Relaxed structures from a DFT study of these cases:
- C on O's site with added H near the interface of amorphous SiO2 on β-Ga2O3(-201)
- C on O's site near the interface of amorphous SiO2 on β-Ga2O3(-201)

They can include metastable forms and reference structures, such as a clean host or a free molecule. Learned potentials proposed many of the starting structures, and made any amorphous part.

A periodic cell (CGa60HO155Si33, charge -1), relaxed in r2SCAN:
250
Lattice="10.5862 0 0 0.3246 10.5813 0 0 0 27.0751" pbc="T T T"
Ga 4.104 6.858 0.324
Ga 8 0.604 0.39
Ga 10.274 2.895 0.661
Ga 1.769 4.773 0.697
O 9.795 1.109 0.833
O 3.524 5.175 0.831
O 5.836 7.189 0.902
O 8.055 9.402 0.898
O 1.445 3.031 1.104
O 8.968 6.54 1.052
O 2.076 0.333 1.221
O 10.764 8.893 1.264
O 6.945 1.656 1.413
O 3.036 8.018 1.385
Ga 6.383 8.852 1.351
O 4.129 2.385 1.477
O 6.306 4.48 1.455
O 5.14 10.126 1.522
O 9.074 3.872 1.57
O 0.835 5.998 1.672
Ga 4.571 4.096 2.22
Ga 0.164 0.083 2.29
Ga 7.452 3.247 2.322
Ga 6.6 6.109 2.325
Ga 9.043 8.471 2.282
Ga 5.326 1.222 2.357
Ga 2.487 2.103 2.409
Ga 1.482 7.555 2.443
Ga 3.538 9.617 2.434
Ga 9.7 5.471 2.547
O 7.218 7.999 2.98
O 0.801 1.538 3.301
O 1.719 9.323 3.328
O 9.534 10.064 3.261
O 2.99 3.691 3.387
O 7.962 5.309 3.448
O 5.089 5.686 3.374
O 10.055 7.295 3.414
O 3.501 0.751 3.462
O 5.792 2.879 3.463
O 6.389 0.091 3.629
O 8.552 2.272 3.643
O 0.155 4.376 3.709
O 4.567 8.534 3.663
O 2.344 6.53 3.769
Ga 8.048 0.609 4.195
Ga 10.242 2.687 4.213
Ga 1.859 4.822 4.242
Ga 4.064 6.874 4.27
Ga 6.218 9.043 4.28
Ga 1.549 9.43 5.236
Ga 3.42 0.938 5.316
Ga 5.604 3.082 5.281
Ga 7.78 5.232 5.303
Ga 9.939 7.343 5.295
O 1.05 7.764 5.824
O 3.236 9.83 5.83
O 5.108 1.401 5.864
O 7.297 3.553 5.855
O 9.48 5.658 5.861
O 0.05 0.055 5.971
O 2.253 2.152 6.048
O 6.584 6.431 6.006
O 8.718 8.542 5.963
O 7.889 0.736 6.06
O 10.1 2.825 6.067
O 4.437 4.264 6.062
O 1.688 4.923 6.092
O 3.858 7.032 6.101
O 6.018 9.172 6.09
Ga 9.395 10.061 7.049
Ga 0.7 1.563 7.077
Ga 8.301 2.47 7.106
Ga 2.891 3.672 7.109
Ga 10.509 4.556 7.105
Ga 5.054 5.798 7.1
Ga 2.089 6.671 7.087
Ga 7.205 7.946 7.108
Ga 4.244 8.806 7.129
Ga 6.098 0.38 7.152
O 9.53 1.211 8.069
O 1.112 3.315 8.133
O 8.943 3.987 8.129
O 3.286 5.415 8.114
O 0.543 6.092 8.107
O 5.457 7.549 8.093
O 2.697 8.199 8.101
O 7.621 9.7 8.086
O 4.859 10.36 8.115
O 6.743 1.917 8.169
O 10.453 8.929 8.176
O 1.73 0.467 8.274
O 3.905 2.604 8.348
O 6.094 4.725 8.306
O 8.27 6.833 8.251
Ga 9.951 7.29 8.831
Ga 7.769 5.179 8.894
Ga 1.523 9.389 8.856
Ga 3.379 0.939 8.985
Ga 5.548 3.097 8.998
Ga 9.444 1.294 9.953
Ga 1.003 3.402 10.019
Ga 3.156 5.527 9.978
Ga 5.295 7.666 9.967
Ga 7.469 9.831 9.987
H 7.509 2.377 10.348
O 9.248 10.136 10.3
O 7.017 8.093 10.387
O 0.569 1.705 10.512
O 4.842 5.97 10.487
O 2.666 3.879 10.599
O 7.653 5.28 10.744
O 9.844 7.305 10.676
O 4.207 8.918 10.676
O 1.344 9.396 10.682
O 3.218 1.134 10.793
O 10.435 4.612 10.842
O 2.057 6.773 10.754
O 6.012 0.341 10.89
O 5.475 3.256 10.857
C 8.266 2.343 11.13
Ga 7.982 7.035 11.605
Ga 10.239 9.162 11.61
Ga 0.52 6.185 11.666
Ga 2.715 8.377 11.723
Ga 8.847 4.096 11.809
Ga 1.511 0.713 11.929
Ga 5.735 4.907 11.865
Ga 3.6 2.802 11.989
Ga 4.698 10.445 11.962
Ga 6.447 1.837 12.128
O 8.647 8.647 12.456
O 10.374 0.178 12.616
O 6.369 6.476 12.643
O 2.953 10.002 12.688
Ga 9.055 1.412 12.801
O 4.759 1.566 12.84
O 0.703 7.85 12.823
O 1.962 2.318 12.919
O 4.168 4.433 12.882
O 8.963 5.916 12.92
O 1.39 5.154 13.014
O 3.64 7.295 13.008
O 6.812 3.668 13.245
O 5.707 9.358 13.211
O 9.691 3.081 13.322
O 7.502 0.696 13.515
Ga 3.057 5.7 13.583
Ga 7.495 9.478 13.588
Ga 0.826 3.514 13.722
Ga 5.377 7.626 13.72
Si 8.408 6.525 14.398
O 7.394 7.812 14.548
Si 0.55 7.853 14.451
Si 6.937 3.854 14.866
O 0.849 9.353 14.945
O 9.782 7.17 15.029
O 1.669 6.838 15.055
O 7.781 5.228 15.172
O 0.741 4.165 15.449
O 4.805 7.231 15.405
O 7.637 2.549 15.559
O 5.484 3.969 15.621
O 9.22 0.322 15.681
O 3.124 5.146 15.73
Si 1.487 5.477 15.957
Si 0.46 10.4 16.103
O 1.108 1.115 16.306
Si 8.066 1.24 16.385
O 3.206 2.754 16.468
Si 4.137 4.071 16.47
Si 4.819 8.02 16.765
O 6.8 0.348 16.9
O 3.873 9.365 16.856
O 6.341 8.468 17.172
Si 2.066 1.979 17.311
O 0.895 5.942 17.367
O 0.528 9.502 17.44
O 8.851 1.689 17.728
O 4.41 4.538 18.012
O 4.202 7.123 17.991
Si 6.711 9.793 18.008
O 8.059 4.137 18.18
O 2.938 1.024 18.26
O 1.234 2.934 18.335
Si 3.772 10.091 18.313
Si 10.709 6.265 18.748
O 9.088 6.434 18.695
Si 4.818 5.898 18.825
O 6.421 6.111 18.813
O 5.327 10.133 18.847
Si 8.393 2.714 18.86
Si 0.984 9.175 18.951
O 7.963 9.533 19.021
Si 7.855 5.461 19.091
O 2.574 9.387 19.178
O 0.707 7.636 19.328
O 7.016 2.208 19.567
Si 0.557 3.436 19.727
O 0.469 5.047 19.735
O 10.54 10.089 19.83
O 9.652 2.818 19.869
O 4.265 5.923 20.348
Si 8.987 9.804 20.255
O 7.863 4.981 20.64
O 8.106 0.472 21.097
Si 6.925 1.557 21.057
O 1.346 3.067 21.068
O 5.489 0.86 21.31
O 9.071 8.569 21.306
O 3.3 10.283 21.719
Si 4.364 5.596 21.945
Si 7.273 4.357 22.017
O 3.522 2.31 22.113
O 7.304 2.738 22.091
Si 4.112 0.826 22.157
O 5.707 4.723 22.169
Si 2.311 3.34 22.327
O 3.002 4.801 22.347
O 0.862 8.796 22.531
Si 9.799 8.671 22.758
Si 2.144 9.782 22.81
O 4.494 6.88 22.927
O 8.243 4.93 23.166
O 1.169 0.593 23.279
O 9.261 10.024 23.492
O 9.296 7.359 23.57
O 4.486 0.559 23.708
O 1.474 3.091 23.719
O 3.041 9.195 24.016
Si 8.255 6.228 24.133
O 6.717 6.648 24.265
Si 0.924 1.717 24.392
Si 5.21 7.202 24.379
O 5.526 8.792 24.588
Si 4.382 9.902 24.637
O 9.933 1.604 24.749
Si 8.993 0.25 24.894
O 8.717 5.797 25.601
O 4.273 6.728 25.589
O 7.679 0.734 25.666
O 1.69 1.41 25.799
O 9.922 9.692 25.895
O 4.082 10.44 26.132
O 0.225 7.229 26.297
O 1.796 9.37 26.326
Si 2.261 0.155 26.673
O 10.716 4.633 26.705
Si 0.364 8.776 26.692
Si 9.788 6.035 26.769

A periodic cell (CGa60HO155Si33, net moment 1 μB), relaxed in r2SCAN:
250
Lattice="10.5862 0 0 0.3246 10.5813 0 0 0 27.0751" pbc="T T T"
Ga 4.104 6.852 0.306
Ga 8.006 0.602 0.378
Ga 10.279 2.894 0.641
Ga 1.772 4.771 0.684
O 9.798 1.111 0.839
O 3.525 5.175 0.841
O 5.833 7.185 0.895
O 8.058 9.402 0.894
O 8.976 6.538 1.049
O 1.442 3.037 1.12
O 2.074 0.34 1.222
Ga 6.383 8.851 1.32
O 10.771 8.884 1.261
O 6.963 1.649 1.425
O 3.04 8.015 1.38
O 4.137 2.387 1.479
O 6.312 4.481 1.455
O 5.143 10.125 1.519
O 9.09 3.861 1.584
O 0.846 5.98 1.69
Ga 4.576 4.099 2.212
Ga 0.171 0.085 2.279
Ga 5.333 1.221 2.346
Ga 7.459 3.249 2.317
Ga 6.599 6.114 2.318
Ga 9.046 8.458 2.263
Ga 2.491 2.101 2.405
Ga 1.485 7.558 2.425
Ga 3.535 9.62 2.418
Ga 9.709 5.464 2.538
O 7.214 7.998 2.97
O 0.801 1.535 3.32
O 1.717 9.325 3.325
O 9.542 10.053 3.252
O 3.002 3.682 3.395
O 7.965 5.308 3.447
O 5.093 5.687 3.377
O 10.049 7.284 3.413
O 3.498 0.754 3.462
O 5.808 2.884 3.468
O 6.38 0.098 3.63
O 8.546 2.283 3.674
O 0.145 4.386 3.748
O 4.553 8.544 3.665
O 2.336 6.542 3.774
Ga 8.051 0.597 4.154
Ga 10.242 2.687 4.214
Ga 1.868 4.826 4.213
Ga 4.059 6.881 4.254
Ga 6.211 9.043 4.255
Ga 1.543 9.437 5.225
Ga 3.409 0.947 5.309
Ga 5.614 3.081 5.277
Ga 7.775 5.237 5.287
Ga 9.942 7.332 5.283
O 1.043 7.772 5.83
O 3.223 9.843 5.838
O 5.099 1.408 5.869
O 7.305 3.569 5.902
O 9.465 5.654 5.897
O 8.722 8.532 5.95
O 0.052 0.066 5.99
O 7.897 0.709 6.031
O 6.58 6.43 5.998
O 2.244 2.157 6.076
O 10.069 2.857 6.1
O 4.443 4.261 6.057
O 1.711 4.918 6.079
O 3.849 7.038 6.094
O 6.01 9.173 6.073
Ga 8.289 2.382 7.028
Ga 10.599 4.577 7.025
Ga 9.401 10.036 7.034
Ga 6.083 0.361 7.134
Ga 0.701 1.562 7.112
Ga 2.921 3.664 7.115
Ga 5.038 5.805 7.077
Ga 2.097 6.688 7.087
Ga 7.196 7.955 7.075
Ga 4.235 8.807 7.12
O 9.511 1.237 8.079
O 6.766 1.896 8.136
O 3.276 5.407 8.11
O 0.541 6.089 8.09
O 5.453 7.54 8.088
O 2.696 8.203 8.107
O 7.624 9.69 8.06
O 4.86 10.349 8.113
O 1.069 3.321 8.165
O 8.27 6.857 8.228
O 10.453 8.929 8.184
O 1.731 0.474 8.299
O 8.9 4.05 8.261
O 6.073 4.717 8.277
O 3.929 2.599 8.361
Ga 9.958 7.286 8.832
Ga 1.523 9.393 8.867
Ga 3.394 0.933 8.992
Ga 5.598 3.066 8.99
Ga 7.617 5.335 8.962
H 9.315 3.758 9.091
Ga 9.346 1.286 9.976
Ga 3.158 5.507 9.979
Ga 5.266 7.659 9.969
Ga 7.459 9.788 9.956
Ga 1.027 3.353 10.078
O 9.226 10.113 10.301
O 7.005 8.055 10.366
O 0.503 1.673 10.529
O 4.848 5.946 10.477
O 2.69 3.85 10.608
O 2.038 6.747 10.736
O 9.83 7.28 10.675
O 4.178 8.905 10.674
O 1.328 9.387 10.691
O 5.975 0.303 10.81
O 3.193 1.126 10.797
O 5.565 3.252 10.833
O 10.388 4.557 10.837
O 7.635 5.294 10.784
C 8.262 2.346 11.189
Ga 0.503 6.15 11.649
Ga 7.953 7.043 11.647
Ga 10.221 9.141 11.61
Ga 2.688 8.356 11.732
Ga 1.491 0.683 11.918
Ga 8.769 4.099 11.934
Ga 5.738 4.899 11.896
Ga 6.476 1.786 11.972
Ga 3.597 2.776 12.021
Ga 4.684 10.428 11.959
O 8.629 8.64 12.46
O 10.365 0.145 12.636
O 6.34 6.498 12.645
O 2.945 9.989 12.69
O 4.814 1.561 12.787
O 0.699 7.841 12.813
O 1.953 2.292 12.917
O 4.165 4.411 12.88
O 8.954 5.909 12.95
Ga 9.078 1.356 13.005
O 1.388 5.123 12.988
O 3.623 7.267 12.992
O 6.881 3.772 13.243
O 5.699 9.348 13.194
O 9.692 3.051 13.385
O 7.472 0.667 13.516
Ga 3.046 5.68 13.6
Ga 7.478 9.456 13.614
Ga 0.845 3.499 13.742
Ga 5.34 7.629 13.723
Si 8.422 6.537 14.44
Si 0.565 7.864 14.447
O 7.393 7.809 14.565
Si 6.962 3.889 14.876
O 0.874 9.359 14.944
O 1.673 6.824 15.027
O 9.794 7.201 15.038
O 7.816 5.247 15.23
O 4.788 7.244 15.406
O 7.646 2.557 15.533
O 0.747 4.168 15.451
O 9.262 0.382 15.625
O 5.497 3.992 15.599
O 3.13 5.146 15.7
Si 1.494 5.481 15.959
Si 0.487 10.422 16.094
O 1.144 1.127 16.293
Si 8.087 1.257 16.374
O 3.227 2.766 16.45
Si 4.154 4.084 16.46
Si 4.821 8.036 16.767
O 3.879 9.383 16.85
O 6.839 0.34 16.876
O 6.349 8.477 17.155
Si 2.093 1.995 17.308
O 0.908 5.959 17.36
O 0.514 9.535 17.436
O 8.877 1.705 17.708
O 4.417 4.559 17.995
O 4.208 7.14 17.993
Si 6.731 9.796 17.996
O 8.067 4.14 18.171
O 2.97 1.049 18.258
O 1.255 2.952 18.322
Si 3.788 10.111 18.309
Si 10.719 6.279 18.747
O 9.099 6.437 18.687
Si 4.827 5.913 18.823
O 6.431 6.12 18.801
O 5.347 10.144 18.83
Si 8.412 2.72 18.852
Si 0.986 9.198 18.945
O 7.979 9.534 19.01
Si 7.863 5.465 19.084
O 2.576 9.415 19.163
O 0.715 7.656 19.31
O 7.037 2.199 19.549
Si 0.578 3.448 19.72
O 0.491 5.06 19.728
O 10.544 10.104 19.832
O 9.673 2.828 19.856
O 4.272 5.929 20.344
Si 8.992 9.806 20.255
O 7.868 4.983 20.63
Si 6.926 1.559 21.044
O 8.097 0.465 21.1
O 1.369 3.071 21.056
O 5.48 0.879 21.285
O 9.083 8.566 21.299
O 3.3 10.293 21.72
Si 4.368 5.603 21.942
Si 7.276 4.36 22.008
O 7.306 2.742 22.075
Si 4.12 0.83 22.157
O 3.524 2.312 22.15
O 5.711 4.731 22.164
Si 2.316 3.349 22.33
O 3.007 4.809 22.346
O 0.87 8.799 22.532
Si 9.807 8.669 22.753
Si 2.15 9.787 22.812
O 4.5 6.889 22.924
O 8.247 4.932 23.158
O 1.173 0.594 23.294
O 9.266 10.021 23.489
O 9.302 7.36 23.569
O 4.524 0.537 23.695
O 1.46 3.103 23.714
O 3.05 9.2 24.017
Si 8.256 6.229 24.122
O 6.72 6.649 24.263
Si 0.916 1.729 24.389
Si 5.21 7.195 24.38
O 5.52 8.779 24.638
Si 4.39 9.905 24.639
O 9.924 1.609 24.749
Si 8.992 0.25 24.886
O 8.718 5.797 25.594
O 4.268 6.695 25.58
O 7.676 0.73 25.661
O 1.67 1.432 25.81
O 9.921 9.696 25.899
O 4.078 10.471 26.125
O 0.236 7.226 26.299
O 1.799 9.379 26.327
Si 2.255 0.172 26.664
O 10.717 4.631 26.705
Si 0.369 8.778 26.683
Si 9.788 6.037 26.755

A periodic cell (CGa60HO155Si33, net moment 1 μB), relaxed in r2SCAN:
250
Lattice="10.5862 0 0 0.3246 10.5813 0 0 0 27.0751" pbc="T T T"
Ga 4.1 6.847 0.314
Ga 7.995 0.602 0.38
Ga 10.267 2.895 0.654
Ga 1.764 4.769 0.693
O 9.788 1.111 0.832
O 3.518 5.17 0.839
O 5.828 7.183 0.899
O 8.051 9.4 0.889
O 1.434 3.031 1.115
O 8.969 6.544 1.051
O 2.071 0.333 1.218
Ga 6.378 8.848 1.329
O 10.765 8.891 1.26
O 6.941 1.652 1.408
O 3.033 8.009 1.382
O 4.12 2.385 1.477
O 6.299 4.482 1.458
O 5.135 10.121 1.518
O 9.07 3.871 1.572
O 0.832 5.987 1.68
Ga 4.564 4.094 2.22
Ga 0.156 0.082 2.282
Ga 5.32 1.22 2.345
Ga 7.446 3.244 2.313
Ga 6.591 6.11 2.327
Ga 9.038 8.463 2.268
Ga 2.479 2.101 2.409
Ga 1.478 7.551 2.434
Ga 3.528 9.614 2.42
Ga 9.695 5.467 2.542
O 7.208 8.001 2.974
O 0.792 1.531 3.309
O 1.712 9.318 3.326
O 9.527 10.058 3.257
O 2.985 3.683 3.401
O 5.084 5.684 3.383
O 10.049 7.292 3.412
O 3.488 0.747 3.458
O 5.787 2.878 3.459
O 7.958 5.315 3.451
O 6.375 0.099 3.629
O 8.541 2.276 3.648
O 0.138 4.378 3.727
O 4.548 8.539 3.668
O 2.327 6.534 3.782
Ga 8.04 0.607 4.177
Ga 10.232 2.683 4.211
Ga 1.847 4.819 4.238
Ga 4.051 6.875 4.263
Ga 6.204 9.046 4.26
Ga 1.544 9.423 5.224
Ga 3.402 0.941 5.304
Ga 5.598 3.079 5.272
Ga 7.779 5.223 5.298
Ga 9.937 7.332 5.284
O 1.038 7.766 5.845
O 3.221 9.836 5.841
O 5.087 1.403 5.862
O 7.287 3.552 5.864
O 9.469 5.66 5.885
O 0.051 0.043 5.981
O 6.585 6.42 6.019
O 8.724 8.527 5.978
O 7.886 0.724 6.05
O 2.239 2.146 6.068
O 10.088 2.818 6.075
O 4.436 4.255 6.077
O 1.676 4.918 6.098
O 3.853 7.032 6.102
O 6.018 9.17 6.079
Ga 9.399 10.054 7.036
Ga 6.093 0.368 7.117
Ga 0.685 1.556 7.087
Ga 8.3 2.459 7.096
Ga 2.879 3.67 7.106
Ga 10.502 4.549 7.107
Ga 5.053 5.794 7.092
Ga 2.082 6.669 7.081
Ga 7.205 7.937 7.093
Ga 4.236 8.803 7.112
O 9.523 1.193 8.075
O 6.726 1.904 8.136
O 8.935 3.986 8.142
O 3.275 5.414 8.107
O 0.542 6.079 8.136
O 5.456 7.557 8.085
O 2.697 8.191 8.117
O 7.622 9.692 8.076
O 4.863 10.352 8.117
O 1.086 3.314 8.161
O 10.436 8.934 8.211
O 1.715 0.469 8.3
O 6.083 4.737 8.334
O 8.248 6.841 8.293
O 3.885 2.612 8.362
Ga 9.945 7.284 8.828
Ga 7.765 5.177 8.907
Ga 1.519 9.384 8.857
Ga 3.377 0.936 8.965
Ga 5.547 3.083 8.961
Ga 5.274 7.709 9.938
Ga 7.475 9.83 9.948
Ga 9.413 1.278 9.965
H 7.677 2.963 10.045
Ga 0.944 3.404 10.043
Ga 3.109 5.543 9.953
O 6.991 8.116 10.421
O 9.232 10.141 10.355
O 0.524 1.702 10.548
O 4.789 6.023 10.471
O 2.611 3.908 10.617
O 9.817 7.277 10.688
O 4.197 8.954 10.678
O 1.333 9.412 10.696
O 3.221 1.156 10.786
O 5.451 3.28 10.836
O 7.622 5.255 10.788
O 2.018 6.78 10.763
O 6.047 0.375 10.857
C 8.155 2.449 10.869
O 10.345 4.526 10.989
Ga 7.977 7.035 11.601
Ga 10.239 9.158 11.619
Ga 0.49 6.164 11.672
Ga 2.705 8.392 11.724
Ga 5.707 4.976 11.776
Ga 1.516 0.724 11.904
Ga 4.686 10.482 11.95
Ga 6.481 1.875 12.027
Ga 3.619 2.821 11.955
Ga 8.719 4.096 12.048
O 8.662 8.63 12.486
O 6.359 6.494 12.647
O 10.407 0.155 12.662
O 2.954 10.025 12.688
O 4.815 1.602 12.807
O 0.688 7.861 12.832
O 1.982 2.325 12.915
O 4.207 4.444 12.86
O 1.405 5.179 13.024
O 8.949 5.92 12.973
O 3.629 7.312 13.01
O 6.966 3.724 13.223
O 5.679 9.387 13.194
O 7.521 0.726 13.405
O 9.698 3.002 13.378
Ga 9.255 1.233 13.493
Ga 7.455 9.494 13.515
Ga 3.088 5.699 13.571
Ga 0.863 3.536 13.695
Ga 5.361 7.647 13.717
Si 8.394 6.589 14.428
Si 0.543 7.885 14.457
O 7.363 7.861 14.544
Si 6.964 3.919 14.862
O 9.757 7.252 15.05
O 0.854 9.392 14.951
O 1.644 6.875 15.075
O 7.79 5.285 15.216
O 0.734 4.177 15.422
O 4.807 7.242 15.405
O 9.329 0.558 15.509
O 7.638 2.585 15.543
O 5.49 4.011 15.547
O 3.122 5.17 15.658
Si 1.481 5.491 15.933
Si 0.532 10.472 16.087
O 1.192 1.155 16.293
Si 8.096 1.308 16.392
O 3.24 2.805 16.435
Si 4.156 4.128 16.423
Si 4.84 8.046 16.757
O 3.908 9.404 16.825
O 6.91 0.313 16.853
O 6.373 8.477 17.146
Si 2.133 2.033 17.315
O 0.911 5.914 17.36
O 0.431 9.623 17.438
O 8.919 1.712 17.706
O 4.432 4.6 17.955
O 4.227 7.177 18.002
Si 6.76 9.786 17.993
O 3.031 1.085 18.241
O 8.075 4.132 18.17
O 1.28 2.968 18.331
Si 3.812 10.135 18.281
Si 10.729 6.279 18.735
O 9.107 6.43 18.681
Si 4.837 5.934 18.819
O 6.444 6.124 18.799
O 5.373 10.156 18.806
Si 8.438 2.723 18.864
Si 0.97 9.234 18.926
O 7.999 9.532 19.012
Si 7.871 5.462 19.084
O 2.562 9.461 19.1
O 0.718 7.681 19.245
O 7.065 2.174 19.537
Si 0.602 3.469 19.731
O 0.507 5.081 19.742
O 9.7 2.837 19.858
O 10.548 10.114 19.853
O 4.276 5.93 20.335
Si 8.998 9.8 20.274
O 7.879 4.973 20.625
Si 6.926 1.553 21.043
O 8.092 0.454 21.114
O 1.386 3.079 21.061
O 5.475 0.88 21.266
O 9.095 8.553 21.302
O 3.302 10.29 21.706
Si 4.375 5.608 21.94
Si 7.282 4.36 22.009
O 3.534 2.311 22.15
O 7.306 2.741 22.063
O 5.719 4.734 22.149
Si 4.121 0.825 22.153
Si 2.329 3.349 22.342
O 3.018 4.81 22.345
O 0.876 8.795 22.53
Si 9.815 8.66 22.764
Si 2.154 9.786 22.811
O 4.507 6.891 22.92
O 8.253 4.927 23.157
O 1.183 0.598 23.281
O 9.268 10.013 23.487
O 9.31 7.348 23.569
O 4.535 0.528 23.684
O 1.468 3.101 23.717
O 3.059 9.198 24.008
Si 8.261 6.222 24.13
O 6.723 6.642 24.252
Si 0.919 1.724 24.389
Si 5.215 7.194 24.384
O 5.529 8.777 24.631
Si 4.398 9.901 24.638
O 9.926 1.605 24.732
Si 8.994 0.246 24.887
O 8.716 5.794 25.6
O 4.273 6.696 25.581
O 7.677 0.726 25.656
O 1.673 1.42 25.803
O 9.929 9.695 25.892
O 4.08 10.469 26.119
O 0.229 7.227 26.296
O 1.803 9.37 26.32
Si 2.257 0.164 26.666
O 10.713 4.631 26.705
Si 0.371 8.777 26.687
Si 9.788 6.036 26.766
